{"compound": "Hf3Rh2In3", "space_group": "P31m", "system": "Sn substituting for In, 1 in 18", "method": "DFT (r2SCAN)", "DOS within ~0.4 eV of E_F [states/eV per atom]": 0.407}
{"compound": "Sc3Pd2In3", "space_group": "P-62m", "system": "Pb substituting for In, 1 in 9", "method": "vdW-DF2", "DOS within ~0.4 eV of E_F [states/eV per atom]": 0.618}
{"compound": "SrZn2In", "space_group": "R3m", "system": "neutral interstitial B, 32-atom cell", "method": "HSE12s", "DOS within ~0.4 eV of E_F [states/eV per atom]": 0.411}
{"compound": "YRh4Ga6", "space_group": "P-6m2", "system": "Co substituting for Rh (10-fold site), 1 in 12", "method": "DFT (r2SCAN)", "DOS within ~0.4 eV of E_F [states/eV per atom]": 0.378}
{"compound": "CaMg2Au2", "space_group": "P4/mmm", "system": "neutral Mg vacancy, 30-atom cell", "method": "hybrid DFT (HSE06)", "DOS within ~0.4 eV of E_F [states/eV per atom]": 0.377}
{"compound": "Ca8Bi5S", "space_group": "I-4", "method": "r2SCAN+D4", "DOS within ~0.4 eV of E_F [states/eV per atom]": 0.403}
{"compound": "SnPt3SSe7", "space_group": "P3m1", "method": "HSE06+D3(BJ)", "DOS within ~0.4 eV of E_F [states/eV per atom]": 0.067}
{"compound": "YAg6Al4", "space_group": "P-6m2", "system": "In substituting for Ag (11-fold site), 1 in 18", "method": "DFT (r2SCAN)", "remark": "doubtful", "DOS within ~0.4 eV of E_F [states/eV per atom]": 0.265}
{"compound": "Sc6Si2C", "space_group": "Fm-3m", "method": "hybrid DFT (HSE06)", "DOS within ~0.4 eV of E_F [states/eV per atom]": 0.741}
{"compound": "Nb2C", "space_group": "P-3m1", "system": "Ru substituting for Nb, 1 in 18", "method": "HISS", "DOS within ~0.4 eV of E_F [states/eV per atom]": 0.270}
{"compound": "Sc5Si2Sb", "space_group": "Fmmm", "system": "neutral Sc vacancy (4-fold site), 32-atom cell", "method": "hybrid DFT (HSE06)", "DOS within ~0.4 eV of E_F [states/eV per atom]": 0.786}
{"compound": "NbW3SSe7", "space_group": "Pm", "system": "neutral Se vacancy (site 2 of 7), 24-atom cell", "method": "r2SCAN+rVV10", "DOS within ~0.4 eV of E_F [states/eV per atom]": 0.372}